First-principles data

Within ωB97M-V/SMD//B3LYP-D4 with no outer waters, the [WO(OH)5]²⁻ anion in water (six-coordinate octahedral, total spin 1/2) is found to have a Wiberg bond index for W–O(oxido) of 1.58, a minimum W–OH Wiberg bond order of 0.45 and a WBI_max(W–OH) of 0.61.